Q: What does r2SCAN molecular dynamics give for the recoil ejection of HfCl from the surface of chlorine-modified reconstructed m-HfO2(001), with O replaced by 2 Cl (2.8 per 100 Å²) (kick along the outward normal to the group HfCl as a whole with ligands that it shared with its neighbours, which has 5 Hf-O, 1 Hf-Cl and 1 Cl-Hf bonds to the surface and whose Hf lies 3.62 Å below the highest atom, 1.06 nm² cell at 0 K) (remark: not checked against measurements)?
A: The outward E_kin of HfClO2 after escape (estimate for 25.31 eV recoil) is 2.58 eV and the outward E_kin of HfClO2 after escape (estimate for 29.68 eV recoil) is 7.19 eV.